HSE06 run on bixbyite indium sesquioxide in Ia-3, Ca at the In position, charge +1, spin 1, on the In site with 6 O at a mean 2.18 Å, about Ci symmetry, nucleus: In with 6 O at 2.14 to 2.20 Å, 2.15 Å from the atom with the most spin, mean of 2 alike (remark: a lower, rearranged state exists; the isotropic part lacks core polarization) finished: principal ¹¹⁵In hyperfine coupling constant of smallest magnitude = -75.4 MHz, principal ¹¹⁵In hyperfine coupling constant of intermediate magnitude = -76.3 MHz, A(¹¹⁵In) principal value (largest in magnitude) = -81.8 MHz
HSE06 run on indium gallium zinc oxide (InGaZnO4) in P2/m, F at the O position adjacent to a F interstitial, Ga and Zn ordered in rows, charge +1, spin 1/2, on the O site with 2 Ga and 2 Zn at a mean 1.99 Å, about C1 symmetry, nucleus: In with 6 O at 2.16 to 2.23 Å, 5.15 Å from the atom with the most spin (remark: the isotropic part lacks core polarization) finished: principal ¹¹⁵In hyperfine coupling constant of smallest magnitude = -8.45 MHz, principal ¹¹⁵In hyperfine coupling constant of intermediate magnitude = -8.82 MHz, A(¹¹⁵In) principal value (largest in magnitude) = -9.22 MHz